Relaxed structures from a DFT study of interstitial H in amorphous In2O3 (in cells of 150 atoms)

They can include metastable forms and reference structures, such as a clean host or a free molecule. Learned potentials proposed many of the starting structures, and made any amorphous part.

A periodic cell (HIn60O90, charge +1), relaxed in HSE06:
151
Lattice="12.582 0 0 0 12.582 0 0 0 12.582" pbc="T T T"
O 10.796 1.058 0.089
O 6.273 0.899 0.163
In 3.503 7.976 0.231
O 10.723 3.725 0.319
In 6.159 5.757 0.28
O 7.697 8.438 0.441
O 0.362 9.824 0.428
In 5.186 11.462 0.444
In 11.617 11.765 0.499
In 8.629 3.935 0.621
In 9.489 6.969 0.79
O 6.4 3.683 0.909
O 11.927 6.53 0.886
O 4.117 5.967 0.964
O 8.858 11.566 1.001
O 1.366 4.522 1.088
O 4.843 9.53 1.344
In 5.321 2.046 1.731
O 8.899 2.116 1.661
O 1.564 1.599 1.811
In 11.161 2.415 1.827
O 2.248 8.177 1.945
O 9.924 8.895 1.914
O 9.089 5.424 2.08
O 6.456 6.38 2.224
In 1.039 6.46 2.216
O 4.735 12.519 2.221
In 6.553 8.496 2.289
O 2.15 10.947 2.443
O 11.42 11.369 2.49
In 0.426 9.789 2.609
In 9.147 10.944 2.948
In 2.759 0.285 3.003
In 1.801 3.437 3.03
O 12.235 3.774 3.107
In 4.445 6.1 3.132
O 3.814 2.462 3.17
In 3.535 9.517 3.199
O 7.034 10.325 3.255
O 2.474 5.473 3.385
O 12.412 7.906 3.366
O 10.783 1.454 3.612
O 6.452 1.653 3.564
In 8.617 1.863 3.655
O 4.897 8.057 3.668
In 7.957 5.641 3.849
O 8.027 7.808 3.918
In 10.252 8.144 3.852
In 6.016 12.079 3.944
O 8.335 12.519 4.273
In 11.945 12.518 4.289
O 5.66 4.879 4.364
O 8.827 3.668 4.566
O 10.07 6.161 4.642
O 3.999 11.255 4.608
O 1.429 0.329 4.669
O 12.57 10.511 4.669
In 5.206 2.841 4.781
In 11.271 4.449 4.794
O 9.532 10.056 4.785
O 2.31 8.913 4.997
O 1.983 3.222 5.135
In 7.25 9.221 5.267
O 0.301 5.666 5.426
In 0.501 7.714 5.405
In 1.858 10.914 5.688
O 4.614 1.194 5.944
O 11.141 8.272 5.916
O 6.589 11.208 5.871
O 7.844 5.695 6.138
O 10.747 12.467 6.172
In 2.369 1.588 6.267
O 5.652 7.912 6.336
In 1.899 4.817 6.412
In 5.713 5.594 6.406
O 3.618 5.938 6.406
In 11.032 10.308 6.372
In 8.501 12.328 6.351
O 6.224 3.402 6.624
In 9.557 6.94 6.557
In 3.447 7.992 6.638
In 8.42 3.685 6.667
O 10.783 3.695 6.746
In 4.67 11.596 6.756
O 8.343 8.578 6.961
O 2.663 12.307 7.124
O 0.375 10.901 7.243
O 8.839 1.654 7.337
O 1.314 7.833 7.329
O 3.636 9.88 7.447
In 11.135 1.58 7.53
O 0.659 1.723 7.658
O 3.318 2.935 7.745
In 5.192 1.984 7.922
In 6.732 8.038 8.117
O 8.537 11.406 8.138
O 0.917 4.712 8.292
O 10.332 6.519 8.396
O 5.513 12.476 8.438
O 6.012 6.011 8.477
In 0.438 9.307 8.54
O 10.874 9.665 8.516
In 11.196 4.639 8.728
In 1.208 12.444 8.69
O 8.685 4.167 8.756
O 3.229 7.459 9.131
O 11.656 0.133 9.278
In 1.883 3.051 9.28
O 5.812 9.48 9.295
O 10.772 2.64 9.429
In 8.538 2.157 9.51
O 6.383 2.292 9.542
In 3.675 9.504 9.497
In 10.056 11.34 9.63
In 6.97 11.499 9.581
In 1.361 6.368 9.714
In 9.897 8.143 9.672
O 1.737 10.627 9.687
O 7.872 7.414 9.807
In 4.519 6.052 9.901
O 2.275 1.151 10.046
In 7.608 5.363 9.979
O 0.143 8.054 10.066
O 2.874 4.768 10.304
O 12.101 5.458 10.438
O 8.578 9.832 10.416
O 8.599 0.224 10.458
In 11.791 1.517 10.9
O 5.799 4.747 10.963
H 3.628 0.008 11.165
In 6.719 8.799 11.164
O 0.719 2.929 11.324
In 5.953 2.686 11.518
O 8.181 2.704 11.532
O 5.239 7.342 11.534
O 3.388 9.61 11.544
O 10.839 10.799 11.492
O 6.355 10.863 11.506
O 10.329 7.994 11.737
In 1.774 10.85 11.792
O 1.853 6.81 11.913
O 0.647 0 12.024
O 8.192 5.686 12.046
In 12.467 7.991 12.084
O 3.444 12.341 12.088
In 2.1 1.556 12.295
In 12.343 4.725 12.306
In 2.958 4.709 12.397
O 3.885 2.756 12.488
In 9.261 9.827 12.46
In 8.479 0.79 12.556

A periodic cell (HIn60O90, charge +1), relaxed in r2SCAN:
151
Lattice="12.582 0 0 0 12.582 0 0 0 12.582" pbc="T T T"
O 6.109 0.862 0.022
O 10.662 1.083 0.133
In 6.161 5.774 0.221
In 3.506 8.081 0.19
O 7.722 8.38 0.427
O 0.372 9.895 0.449
In 4.985 11.439 0.369
O 3.037 12.359 0.388
O 10.78 3.652 0.47
In 11.499 11.778 0.47
In 8.642 3.829 0.636
O 6.288 3.703 0.842
In 9.522 6.903 0.777
O 4.097 6.045 0.898
O 11.909 6.556 0.85
O 1.364 4.593 1.025
O 8.943 11.524 0.956
O 4.816 9.476 1.374
O 8.296 1.979 1.637
O 1.235 1.704 1.772
In 5.713 1.925 1.822
In 11.692 2.353 1.802
O 2.212 8.224 1.931
O 9.989 8.889 1.9
O 9.118 5.342 2.07
O 6.488 6.347 2.181
In 1.031 6.455 2.197
In 6.588 8.479 2.258
O 4.915 12.399 2.32
O 11.445 11.391 2.487
In 2.775 0.301 2.619
In 0.393 9.735 2.598
O 3.803 2.303 2.844
O 2.113 10.903 2.873
In 9.193 10.897 2.925
In 1.948 3.488 2.986
In 4.489 6.088 3.058
O 12.425 3.829 3.182
In 3.574 9.414 3.251
O 7.085 10.267 3.275
O 2.514 5.511 3.362
O 12.43 7.834 3.395
O 10.855 1.508 3.509
In 8.706 1.845 3.615
O 4.988 8.01 3.704
O 6.451 1.683 3.797
In 7.966 5.595 3.811
In 10.287 8.105 3.844
O 8.072 7.753 3.881
In 6.094 12.055 3.995
O 8.402 12.49 4.218
O 5.61 4.837 4.326
In 11.986 12.538 4.276
O 8.927 3.652 4.535
O 10.116 6.122 4.623
O 1.511 0.349 4.686
O 12.523 10.487 4.652
In 4.935 2.844 4.756
In 11.26 4.383 4.782
O 9.556 10.009 4.779
O 4.018 11.059 4.806
O 2.632 3.246 5.061
O 2.298 8.725 5.054
In 7.251 9.163 5.234
In 1.91 10.836 5.439
O 0.389 5.486 5.472
In 0.53 7.538 5.455
O 11.197 8.215 5.92
O 6.655 11.192 5.881
O 4.546 1.121 5.965
O 7.833 5.674 6.063
O 10.765 12.461 6.125
In 2.359 1.545 6.264
In 11.078 10.283 6.311
In 8.535 12.289 6.318
In 5.715 5.605 6.369
O 5.655 7.968 6.362
In 2.025 4.691 6.472
In 9.562 6.908 6.521
O 6.166 3.413 6.571
In 8.366 3.65 6.615
O 3.646 5.941 6.551
O 10.751 3.661 6.732
In 3.451 7.996 6.767
In 4.743 11.519 6.773
O 8.384 8.569 6.927
O 0.567 10.954 7.151
O 8.802 1.63 7.306
In 11.08 1.592 7.489
O 0.615 1.684 7.526
O 1.258 7.694 7.466
O 3.52 9.95 7.474
O 2.86 12.512 7.628
O 3.26 2.979 7.754
In 5.197 2.028 7.871
In 6.79 8.069 8.127
O 8.492 11.386 8.121
O 0.851 4.658 8.261
H 3.336 0.283 8.405
O 6.051 6.043 8.445
O 10.34 6.5 8.355
O 10.918 9.737 8.416
In 0.478 9.359 8.503
O 5.467 12.494 8.467
O 8.663 4.168 8.691
In 11.182 4.622 8.691
In 1.014 12.446 8.745
O 3.266 7.62 9.118
O 11.545 0.177 9.227
In 1.856 3.097 9.335
O 5.832 9.551 9.263
O 10.722 2.657 9.428
In 8.496 2.171 9.492
O 6.351 2.344 9.509
In 3.692 9.655 9.539
In 1.279 6.47 9.55
In 10.032 8.127 9.646
In 10.018 11.322 9.594
In 6.944 11.519 9.599
In 4.512 6.131 9.83
O 7.934 7.42 9.81
O 1.664 10.642 9.769
O 2.225 1.141 10.004
In 7.62 5.364 9.959
O 12.497 8.09 9.987
O 2.791 4.934 10.191
O 8.571 0.216 10.426
O 12.064 5.505 10.401
O 8.595 9.822 10.385
In 11.671 1.554 10.939
O 5.764 4.804 10.91
In 6.749 8.817 11.146
O 0.656 2.968 11.28
O 10.883 10.738 11.421
In 5.817 2.717 11.483
O 8.139 2.689 11.511
O 5.222 7.413 11.485
O 3.533 9.9 11.605
O 6.389 10.875 11.57
O 10.329 7.972 11.737
O 1.846 7.027 11.805
O 0.482 0.092 11.91
In 1.767 11 11.87
O 8.229 5.616 12.039
In 12.479 8.061 12.053
In 2.101 1.543 12.17
O 3.733 2.868 12.153
In 2.932 4.807 12.292
In 12.285 4.752 12.263
In 9.288 9.771 12.428
In 8.361 0.716 12.506

A periodic cell (HIn60O90, charge +1), relaxed in HSE06:
151
Lattice="12.582 0 0 0 12.582 0 0 0 12.582" pbc="T T T"
O 6.124 0.869 0.051
O 10.679 1.091 0.104
In 6.166 5.758 0.227
In 3.514 8.074 0.183
O 7.716 8.403 0.423
O 0.377 9.886 0.435
In 4.984 11.445 0.378
O 3.038 12.346 0.371
O 10.802 3.666 0.518
In 11.503 11.794 0.463
In 8.665 3.838 0.631
O 6.279 3.691 0.838
O 11.931 6.561 0.843
In 9.5 6.925 0.773
O 4.103 6.033 0.888
O 1.359 4.596 1.03
O 8.932 11.528 0.966
O 4.818 9.485 1.366
O 8.34 2.005 1.632
O 1.242 1.706 1.767
In 5.68 1.932 1.821
In 11.703 2.348 1.816
O 2.235 8.231 1.92
O 9.971 8.869 1.901
O 9.098 5.368 2.055
O 6.481 6.353 2.179
In 1.057 6.486 2.168
In 6.58 8.479 2.252
O 4.899 12.393 2.329
O 11.455 11.376 2.464
In 2.763 0.302 2.61
In 0.391 9.749 2.585
O 3.788 2.3 2.857
O 2.112 10.905 2.867
In 9.189 10.899 2.926
In 1.942 3.492 3.007
In 4.493 6.09 3.056
In 3.57 9.42 3.242
O 12.43 3.757 3.252
O 2.518 5.512 3.325
O 7.087 10.258 3.279
O 12.443 7.853 3.388
O 10.835 1.449 3.464
In 8.704 1.847 3.606
O 4.976 8.015 3.678
O 6.439 1.678 3.773
In 7.997 5.603 3.818
In 10.293 8.112 3.844
O 8.075 7.751 3.887
In 6.108 12.053 3.98
O 8.393 12.498 4.226
O 5.577 4.835 4.34
In 11.978 12.532 4.273
O 8.91 3.64 4.545
O 10.129 6.128 4.636
O 12.52 10.5 4.642
O 1.498 0.351 4.679
In 4.94 2.842 4.761
In 11.298 4.417 4.82
O 9.582 10.009 4.759
O 3.995 11.058 4.817
O 2.624 3.258 5.08
O 2.299 8.739 5.055
In 7.237 9.151 5.228
In 1.897 10.845 5.418
O 0.417 5.515 5.488
In 0.535 7.562 5.455
O 11.199 8.22 5.918
O 6.649 11.193 5.861
O 4.536 1.143 5.971
O 7.835 5.671 6.059
O 10.755 12.451 6.127
In 2.352 1.55 6.259
In 11.091 10.284 6.307
In 8.532 12.292 6.324
In 5.716 5.606 6.372
O 5.655 7.964 6.354
In 2.04 4.705 6.488
In 9.559 6.917 6.527
O 6.165 3.415 6.58
In 8.362 3.652 6.62
O 3.65 5.955 6.553
O 10.764 3.676 6.743
In 3.445 8.003 6.763
In 4.739 11.515 6.759
O 8.365 8.559 6.912
O 0.567 10.93 7.142
O 8.815 1.635 7.304
In 11.073 1.594 7.491
O 0.595 1.65 7.487
O 1.269 7.724 7.456
O 3.568 9.932 7.497
O 2.846 12.504 7.603
O 3.26 2.963 7.772
In 5.195 2.029 7.874
In 6.78 8.072 8.121
O 8.478 11.406 8.131
O 0.884 4.662 8.277
H 3.335 0.262 8.371
O 6.038 6.059 8.448
O 10.327 6.489 8.36
O 10.909 9.734 8.424
O 5.464 12.49 8.441
In 0.47 9.354 8.51
O 8.624 4.154 8.697
In 11.211 4.626 8.693
In 1.005 12.443 8.719
O 3.257 7.596 9.141
O 11.538 0.173 9.226
O 5.836 9.533 9.27
O 10.729 2.664 9.421
In 1.882 3.112 9.358
In 8.489 2.173 9.499
O 6.34 2.303 9.524
In 3.692 9.628 9.544
In 1.301 6.47 9.594
In 10.024 8.126 9.65
In 10.002 11.324 9.599
In 6.926 11.532 9.597
O 7.936 7.426 9.795
O 1.657 10.646 9.754
In 4.521 6.132 9.853
O 2.181 1.147 9.99
In 7.62 5.38 9.957
O 12.506 8.079 9.989
O 2.808 4.932 10.231
O 8.554 0.221 10.433
O 12.089 5.484 10.407
O 8.593 9.823 10.401
In 11.692 1.547 10.918
O 5.782 4.801 10.908
In 6.75 8.828 11.143
O 0.657 2.96 11.292
O 10.86 10.76 11.432
In 5.835 2.713 11.49
O 8.148 2.693 11.516
O 5.24 7.41 11.494
O 6.341 10.88 11.543
O 3.504 9.87 11.591
O 10.329 7.977 11.737
O 1.842 7.037 11.817
O 0.489 0.08 11.912
In 1.763 10.989 11.853
O 8.226 5.618 12.04
In 12.478 8.059 12.049
O 3.734 2.842 12.146
In 2.098 1.527 12.16
In 12.288 4.749 12.273
In 2.944 4.77 12.322
In 9.289 9.781 12.433
In 8.378 0.733 12.516

A periodic cell (HIn60O90, charge -1), relaxed in r2SCAN:
151
Lattice="12.582 0 0 0 12.582 0 0 0 12.582" pbc="T T T"
O 6.167 0.887 0.006
O 3.784 2.811 0.015
In 3.511 8.038 0.227
In 6.152 5.691 0.274
O 3.077 12.353 0.311
In 4.996 11.428 0.381
O 10.752 3.769 0.51
O 7.744 8.405 0.458
O 0.381 9.873 0.468
In 11.456 11.833 0.472
In 8.628 3.854 0.645
In 9.522 6.905 0.807
O 6.401 3.667 0.901
O 4.098 6.003 0.944
O 11.901 6.572 0.906
O 8.991 11.569 0.946
O 1.35 4.632 1.131
O 4.823 9.463 1.382
O 8.77 1.997 1.613
In 5.396 2 1.672
O 1.164 1.706 1.796
In 11.507 2.347 1.789
O 9.989 8.909 1.922
O 2.254 8.182 1.97
O 9.075 5.38 2.111
O 6.456 6.369 2.206
In 1.026 6.472 2.262
In 6.581 8.488 2.273
O 4.85 12.429 2.281
O 11.406 11.426 2.485
In 2.703 0.286 2.645
In 0.362 9.773 2.616
O 2.119 10.873 2.766
O 3.709 2.288 2.944
In 9.162 10.94 2.938
In 1.867 3.483 3.029
In 4.461 6.117 3.107
O 12.351 3.824 3.183
In 3.571 9.438 3.275
O 7.064 10.299 3.262
O 2.501 5.52 3.439
O 12.427 7.864 3.426
O 10.811 1.541 3.586
O 6.405 1.732 3.602
In 8.614 1.883 3.614
O 4.987 8.035 3.747
In 7.927 5.603 3.852
O 8.042 7.768 3.911
In 10.261 8.116 3.861
In 6.026 12.088 3.983
O 8.322 12.524 4.226
O 5.623 4.863 4.348
In 11.972 12.57 4.265
O 1.489 0.395 4.505
O 8.845 3.667 4.578
O 10.089 6.132 4.641
O 12.546 10.533 4.637
O 4.072 11.067 4.734
In 4.996 2.846 4.761
In 11.234 4.389 4.797
O 9.534 10.025 4.776
O 2.617 3.282 5.068
O 2.296 8.783 5.105
In 7.2 9.175 5.253
O 0.364 5.513 5.5
In 0.532 7.572 5.489
In 1.916 10.915 5.5
O 11.182 8.227 5.91
O 6.626 11.194 5.893
O 4.655 1.137 5.973
In 2.393 1.526 6.15
O 7.833 5.681 6.139
O 10.721 12.416 6.093
In 11.053 10.277 6.324
In 8.507 12.286 6.323
In 5.702 5.577 6.414
O 5.657 7.902 6.39
In 1.992 4.679 6.493
O 6.149 3.416 6.598
O 3.629 5.919 6.585
In 9.567 6.91 6.551
In 8.353 3.648 6.683
O 10.758 3.678 6.733
In 3.445 7.974 6.79
In 4.694 11.57 6.793
O 8.369 8.569 6.929
O 0.439 10.796 7.144
O 2.662 12.262 7.053
O 0.58 1.592 7.27
O 8.87 1.629 7.291
In 11.102 1.565 7.422
O 1.267 7.675 7.499
O 3.648 9.882 7.525
O 3.225 2.927 7.708
In 5.157 2.003 7.989
In 6.804 8.016 8.145
O 8.497 11.38 8.13
O 0.903 4.635 8.325
O 10.46 6.542 8.338
O 6.058 5.989 8.498
O 10.875 9.666 8.458
In 1.106 12.386 8.489
O 5.449 12.467 8.526
In 0.444 9.316 8.562
O 8.845 4.22 8.735
In 11.193 4.614 8.707
O 11.595 0.084 9.117
O 3.262 7.563 9.182
O 6.645 2.446 9.321
O 5.867 9.479 9.312
O 10.877 2.603 9.408
In 1.998 3.115 9.39
In 8.696 2.156 9.522
In 1.302 6.438 9.622
In 3.719 9.616 9.566
In 10.043 11.309 9.596
In 6.958 11.493 9.613
In 10.02 8.092 9.68
O 1.711 10.649 9.722
O 7.958 7.352 9.816
In 4.541 6.108 9.902
O 1.674 1.164 9.989
In 7.627 5.269 9.999
H 4.274 2.174 10.094
O 12.538 8.065 10.058
O 2.854 4.888 10.295
O 8.594 0.188 10.443
O 12.07 5.485 10.432
O 8.596 9.802 10.413
In 12.016 1.448 10.778
O 5.767 4.728 10.955
In 6.774 8.775 11.174
In 5.769 2.585 11.264
O 0.802 3.068 11.432
O 10.91 10.729 11.43
O 8.147 2.722 11.488
O 5.25 7.367 11.542
O 3.507 9.826 11.622
O 6.373 10.843 11.576
O 10.334 7.965 11.766
In 1.771 10.974 11.847
O 1.842 6.967 11.857
O 0.54 0.042 12.052
O 8.213 5.641 12.063
In 12.486 8.052 12.111
In 2.082 1.566 12.338
In 12.304 4.764 12.313
In 2.916 4.735 12.394
In 9.308 9.783 12.445
In 8.419 0.789 12.499
O 10.776 1.153 12.527

A periodic cell (HIn60O90, charge -1), relaxed in HSE06:
151
Lattice="12.582 0 0 0 12.582 0 0 0 12.582" pbc="T T T"
O 6.165 0.899 0.031
In 3.532 8.059 0.212
In 6.178 5.711 0.264
O 3.074 12.362 0.309
O 7.751 8.425 0.448
In 4.988 11.444 0.381
O 0.41 9.866 0.454
In 11.473 11.869 0.465
O 10.789 3.775 0.592
In 8.662 3.854 0.641
O 6.375 3.664 0.846
In 9.53 6.915 0.81
O 4.125 6.012 0.925
O 11.943 6.568 0.901
O 8.993 11.562 0.962
O 1.369 4.635 1.146
O 4.844 9.477 1.367
O 8.657 2.004 1.612
In 5.453 1.986 1.718
O 1.182 1.719 1.817
In 11.579 2.345 1.819
O 9.998 8.857 1.912
O 2.309 8.187 1.962
O 9.058 5.389 2.094
O 6.462 6.365 2.199
In 1.076 6.512 2.229
In 6.597 8.484 2.25
O 4.868 12.418 2.288
O 11.435 11.414 2.461
In 0.366 9.796 2.605
In 2.732 0.272 2.657
O 2.137 10.86 2.761
O 3.725 2.288 2.916
In 9.174 10.94 2.944
In 1.898 3.505 3.049
In 4.49 6.123 3.101
O 12.385 3.747 3.277
In 3.588 9.436 3.265
O 7.083 10.27 3.273
O 2.529 5.539 3.404
O 12.461 7.88 3.426
O 10.788 1.462 3.519
O 6.397 1.719 3.642
In 8.622 1.861 3.61
O 5.014 8.047 3.724
In 7.96 5.592 3.861
O 8.058 7.744 3.908
In 10.28 8.101 3.86
In 6.043 12.057 3.978
O 8.31 12.51 4.233
In 11.97 12.567 4.293
O 5.605 4.859 4.369
O 1.498 0.379 4.453
O 8.795 3.637 4.583
O 12.556 10.547 4.629
O 10.117 6.116 4.658
O 9.6 9.992 4.724
O 4.077 11.067 4.715
In 4.99 2.846 4.787
In 11.316 4.425 4.863
O 2.636 3.284 5.056
O 2.311 8.78 5.111
In 7.143 9.122 5.226
In 0.554 7.574 5.495
In 1.912 10.899 5.475
O 0.429 5.517 5.551
O 11.198 8.201 5.924
O 6.612 11.17 5.883
O 4.63 1.148 5.987
In 2.353 1.511 6.104
O 7.836 5.675 6.128
O 10.659 12.367 6.088
In 11.056 10.253 6.311
In 8.477 12.26 6.337
In 5.71 5.59 6.429
O 5.652 7.906 6.389
In 2.042 4.646 6.545
O 3.643 5.926 6.613
In 9.564 6.906 6.56
O 6.122 3.424 6.654
In 8.333 3.644 6.674
O 10.749 3.693 6.75
In 3.433 7.973 6.813
In 4.668 11.575 6.766
O 8.352 8.56 6.883
O 0.45 1.436 7.026
O 2.623 12.243 7.003
O 0.422 10.742 7.13
O 8.832 1.622 7.291
In 11.035 1.547 7.429
O 1.276 7.69 7.502
O 3.673 9.878 7.522
O 3.158 2.913 7.637
In 5.097 2.002 8.002
In 6.805 8.068 8.139
O 8.431 11.394 8.163
O 0.96 4.606 8.379
O 10.398 6.476 8.366
In 1.025 12.377 8.402
O 6.061 6.052 8.501
O 10.856 9.651 8.471
O 5.359 12.453 8.516
In 0.435 9.304 8.577
O 8.719 4.159 8.736
In 11.268 4.595 8.71
O 11.52 0.081 9.089
O 3.263 7.586 9.2
O 5.867 9.495 9.319
O 6.528 2.241 9.447
O 10.851 2.616 9.401
In 8.632 2.155 9.531
In 2.175 3.113 9.474
In 3.714 9.64 9.555
In 10 11.297 9.607
In 6.896 11.575 9.616
In 1.325 6.43 9.659
In 10.038 8.078 9.693
O 1.692 10.662 9.7
O 1.486 1.203 9.847
O 7.973 7.395 9.796
In 4.568 6.165 9.921
H 4.047 2.388 9.99
In 7.652 5.342 9.988
O 12.538 8.038 10.056
O 2.886 4.963 10.341
O 8.574 0.196 10.457
O 12.095 5.459 10.453
O 8.618 9.801 10.46
In 12.036 1.459 10.736
O 5.806 4.762 10.928
In 6.79 8.831 11.171
In 5.813 2.653 11.371
O 10.91 10.761 11.444
O 8.176 2.725 11.503
O 0.853 3.061 11.471
O 6.333 10.884 11.549
O 5.288 7.399 11.551
O 3.492 9.841 11.603
O 10.356 7.958 11.772
In 1.765 10.988 11.82
O 1.849 7.008 11.877
O 0.562 0.064 12.041
O 8.235 5.643 12.06
In 12.503 8.052 12.111
In 12.321 4.749 12.332
In 2.069 1.582 12.415
In 2.941 4.73 12.42
In 8.43 0.785 12.504
O 10.803 1.179 12.527
O 3.802 2.805 12.533
In 9.348 9.779 12.464

A periodic cell (HIn60O90, charge -1), relaxed in r2SCAN:
151
Lattice="12.582 0 0 0 12.582 0 0 0 12.582" pbc="T T T"
O 10.612 1.079 0.014
In 6.13 5.731 0.314
In 4.931 11.46 0.284
O 3.014 12.38 0.335
In 3.517 8.055 0.424
O 7.703 8.416 0.428
O 10.78 3.651 0.472
O 0.313 9.899 0.519
In 11.425 11.796 0.491
In 8.644 3.818 0.599
O 6.277 3.651 0.8
In 9.527 6.874 0.787
O 11.798 6.502 0.872
O 8.916 11.53 0.926
O 1.312 4.508 1.048
O 4.056 5.901 1.068
O 4.893 9.59 1.41
O 8.248 1.964 1.58
O 1.24 1.734 1.69
In 5.725 1.878 1.766
In 11.736 2.379 1.772
O 9.963 8.856 1.857
O 9.077 5.303 2.059
In 1.097 6.52 2.052
O 2.308 8.309 2.155
O 6.486 6.355 2.252
In 6.612 8.498 2.268
O 4.922 12.452 2.264
O 11.41 11.362 2.486
In 2.758 0.376 2.584
In 0.472 9.79 2.654
O 3.802 2.353 2.798
O 2.171 10.981 2.853
In 9.165 10.952 2.922
In 1.954 3.534 2.986
In 4.443 6.149 3.161
O 10.783 1.437 3.34
O 12.441 3.709 3.279
O 7.087 10.3 3.291
O 2.439 5.582 3.395
O 12.469 7.866 3.356
In 3.652 9.544 3.356
In 8.689 1.892 3.559
O 5.029 8.071 3.72
O 6.449 1.73 3.754
In 7.985 5.638 3.816
In 10.324 8.174 3.823
O 8.104 7.802 3.881
In 6.049 12.092 4.008
O 8.379 12.543 4.173
In 11.97 12.57 4.221
O 5.57 4.9 4.387
O 1.461 0.5 4.508
O 8.928 3.673 4.516
O 10.148 6.154 4.558
In 4.962 2.898 4.727
O 9.617 10.079 4.748
O 12.58 10.556 4.658
In 11.3 4.436 4.803
O 4.136 11.112 4.79
O 2.672 3.314 5.041
O 2.36 8.884 5.194
In 7.197 9.185 5.237
In 0.591 7.616 5.42
O 0.397 5.554 5.512
In 1.899 11.005 5.513
O 4.572 1.203 5.916
O 11.233 8.265 5.862
O 6.679 11.252 5.883
O 7.878 5.695 6.05
O 10.79 12.508 6.051
In 2.379 1.573 6.182
In 8.545 12.332 6.257
In 5.739 5.654 6.427
O 5.693 7.949 6.378
In 11.054 10.299 6.375
In 2.051 4.733 6.46
In 9.603 6.939 6.461
O 6.202 3.456 6.556
In 8.385 3.668 6.6
O 3.643 6.019 6.635
O 10.774 3.599 6.689
O 8.449 8.596 6.837
In 4.729 11.589 6.829
In 3.466 8.074 6.917
O 2.671 12.281 7.06
O 0.418 10.876 7.207
O 8.788 1.651 7.279
In 11.122 1.522 7.47
O 0.65 1.695 7.483
O 1.235 7.717 7.46
O 3.255 3.014 7.726
O 3.781 9.938 7.735
In 5.19 2.088 7.844
O 8.783 11.403 8.019
In 6.899 8.156 8.134
O 0.845 4.618 8.241
O 10.594 6.453 8.162
H 6.556 10.109 8.268
O 5.606 0.075 8.369
O 6.108 6.007 8.47
O 10.929 9.59 8.526
In 11.163 4.529 8.643
In 0.538 9.362 8.598
In 1.205 12.452 8.612
O 8.749 4.223 8.692
O 11.654 0.104 9.193
In 1.917 3.131 9.348
O 2.987 7.636 9.331
In 8.489 2.193 9.44
O 10.722 2.578 9.381
In 1.226 6.411 9.425
In 7.024 11.505 9.43
O 6.365 2.532 9.459
In 10.28 7.869 9.637
O 5.447 8.375 9.567
In 10.085 11.27 9.609
O 8.173 7.427 9.734
In 3.803 9.683 9.793
O 1.726 10.708 9.773
In 7.596 5.391 9.945
In 4.556 6.378 9.899
O 2.198 1.165 9.986
O 0.013 8.055 10.094
O 2.757 5.012 10.248
O 8.55 0.229 10.34
O 11.973 5.51 10.364
O 8.299 10.058 10.575
In 11.729 1.482 10.856
O 5.721 4.897 10.941
O 5.602 10.749 10.979
O 0.63 2.979 11.247
In 6.674 8.795 11.195
In 5.805 2.756 11.43
O 10.887 10.699 11.43
O 8.136 2.705 11.466
O 10.325 7.972 11.727
O 3.236 9.711 11.791
O 5.21 7.392 11.884
In 1.673 11.008 11.889
O 0.441 0.101 11.968
O 8.213 5.624 12.046
In 2.085 1.558 12.148
O 3.728 2.868 12.089
In 12.275 4.753 12.23
In 12.455 8.065 12.155
In 2.914 4.807 12.329
In 8.391 0.737 12.43
O 1.733 6.936 12.365
In 9.287 9.741 12.433
O 6.133 0.784 12.506
